{"formula": "gaseous HfI3", "case": "name: hafnium triiodide", "xc": "ωB97X-D3(BJ)", "distance between the central Hf atom and a coordinating I atom [angstrom]": 2.650, "angle between two Hf–I bonds [deg]": 120}
{"formula": "gas-phase reaction HfI4 + SiF(OSiH3)3 → HfFI3 + SiI(OSiH3)3", "case": "second reactant: a molecular model of a fluoride; surface modeled: silica", "xc": "ωB97X-D3(BJ)", "d(Hf-I) for the reacting bond of reactant 1 [angstrom]": 2.64, "Mayer bond order (MBO) of the reactive Hf–I bond in the first reactant": 1.26, "atomic charge of Hf in the first reactant from Hirshfeld population analysis [e]": 0.39, "reacting Si-F bond distance in reactant 2 [angstrom]": 1.58, "Mayer's bond order for the reacting silicon-fluorine bond in the second-listed reactant": 1.22, "Hirshfeld partial charge on Si at the reaction site of the second reactant [e]": 0.63}
{"formula": "gas-phase reaction HfI4 + SiCl(OSiH3)3 → HfClI3 + SiI(OSiH3)3", "case": "second reactant: a molecular model of a chloride; surface modeled: silica", "xc": "ωB97X-D3(BJ)", "d(Hf-I) for the reacting bond of reactant 1 [angstrom]": 2.64, "Mayer bond order (MBO) of the reactive Hf–I bond in the first reactant": 1.26, "atomic charge of Hf in the first reactant from Hirshfeld population analysis [e]": 0.39, "reacting Si-Cl bond distance in reactant 2 [angstrom]": 2.06, "Mayer's bond order for the reacting silicon-chlorine bond in the second-listed reactant": 1.12, "Hirshfeld partial charge on Si at the reaction site of the second reactant [e]": 0.57}
{"formula": "gas-phase conversion of HfI4 to Hf(SiH3)I3 via silylation by SiH4 with release of HI", "xc": "ωB97X-D3(BJ)", "d(Hf-I) for the reacting bond of reactant 1 [angstrom]": 2.64, "Mayer bond order (MBO) of the reactive Hf–I bond in the first reactant": 1.26, "atomic charge of Hf in the first reactant from Hirshfeld population analysis [e]": 0.39, "reacting H-Si bond distance in reactant 2 [angstrom]": 1.48, "Mayer's bond order for the reacting hydrogen-silicon bond in the second-listed reactant": 0.96}
{"formula": "gas-phase reaction HfI4 + Si(NH2)(OSiH3)3 → Hf(NH2)I3 + SiI(OSiH3)3", "case": "second reactant: a molecular model of an amino group on oxide; surface modeled: silicon oxynitride", "xc": "ωB97X-D3(BJ)", "d(Hf-I) for the reacting bond of reactant 1 [angstrom]": 2.64, "Mayer bond order (MBO) of the reactive Hf–I bond in the first reactant": 1.26, "atomic charge of Hf in the first reactant from Hirshfeld population analysis [e]": 0.39, "reacting Si-N bond distance in reactant 2 [angstrom]": 1.70, "Mayer's bond order for the reacting silicon-nitrogen bond in the second-listed reactant": 1.31, "Hirshfeld partial charge on Si at the reaction site of the second reactant [e]": 0.58}
{"formula": "the transition state of the gas-phase protolysis HfI4 + HCl → HfClI3 + HI", "case": "singlet path", "xc": "ωB97X-D3(BJ)", "bond-breaking Hf···I distance [angstrom]": 2.93, "MBO of the breaking Hf–I bond": 0.60, "bond-breaking H···Cl distance [angstrom]": 1.59, "MBO of the breaking H–Cl bond": 0.40, "interatomic distance R(Hf-Cl) of the incipient bond [angstrom]": 2.53, "MBO(Hf···Cl) for the bond being formed": 0.67}
{"formula": "vapor-phase conversion of HfI4 and CH3 into HfI3 and CH3I by an abstraction mechanism", "xc": "ωB97X-D3(BJ)", "d(Hf-I) for the reacting bond of reactant 1 [angstrom]": 2.64, "Mayer bond order (MBO) of the reactive Hf–I bond in the first reactant": 1.26, "atomic charge of Hf in the first reactant from Hirshfeld population analysis [e]": 0.39}
{"formula": "gaseous HfI4", "case": "name: hafnium tetraiodide", "xc": "ωB97X-D3(BJ)", "distance between the central Hf atom and a coordinating I atom [angstrom]": 2.639, "smallest I–Hf–I valence angle [deg]": 109, "largest I–Hf–I bond angle [deg]": 110}
{"formula": "reactant complex for the gas-phase reaction of HfI4 with Si(O)(OSiH3)2 to form Hf(OSiI(OSiH3)2)I3", "case": "singlet; second reactant: a molecular model of a silanone, which is an Si=O; surface modeled: silica", "xc": "ωB97X-D3(BJ)", "Hf–I distance (bond broken in the reaction) [angstrom]": 2.92, "Mayer bond index of the Hf-I bond that the reaction cleaves": 0.62, "Hf–O separation for the bond created by the reaction [angstrom]": 4.55, "Hf-O Mayer bond order (bond formed by the reaction)": 0.00, "Si–I separation for the bond created by the reaction [angstrom]": 2.53, "Si-I Mayer bond order (bond formed by the reaction)": 0.77}
{"formula": "vapor-phase conversion of HfI4 and SiH3 into HfI3 and SiH3I by an abstraction mechanism", "xc": "ωB97X-D3(BJ)", "d(Hf-I) for the reacting bond of reactant 1 [angstrom]": 2.64, "Mayer bond order (MBO) of the reactive Hf–I bond in the first reactant": 1.26, "atomic charge of Hf in the first reactant from Hirshfeld population analysis [e]": 0.39}
{"formula": "the transition state of the gas-phase reaction HfI4 + SiH(NH2)3 → HfHI3 + SiI(NH2)3", "case": "singlet path; second reactant: a molecular model of a hydride on nitride; surface modeled: silicon nitride", "xc": "ωB97X-D3(BJ)", "remark": "another of the model's groups binds in the highest saddle, which may lie too low", "bond-breaking Hf···I distance [angstrom]": 3.01, "MBO of the breaking Hf–I bond": 0.42, "bond-breaking Si···H distance [angstrom]": 2.12, "MBO of the breaking Si–H bond": 0.18, "interatomic distance R(Hf-H) of the incipient bond [angstrom]": 1.87, "MBO(Hf···H) for the bond being formed": 0.75}
{"formula": "activated complex in the gas-phase conversion of HfI4 and Si(OH)(OSiH3)3 into Hf(OSi(OSiH3)3)I3 and HI", "case": "singlet path; second reactant: a molecular model of a lone silanol; surface modeled: silica", "xc": "ωB97X-D3(BJ)", "remark": "another of the model's groups binds in the highest saddle, which may lie too low", "bond-breaking Hf···I distance [angstrom]": 3.06, "MBO of the breaking Hf–I bond": 0.48, "bond-breaking H···O distance [angstrom]": 1.49, "MBO of the breaking H–O bond": 0.17, "interatomic distance R(Hf-O) of the incipient bond [angstrom]": 2.10, "MBO(Hf···O) for the bond being formed": 0.70}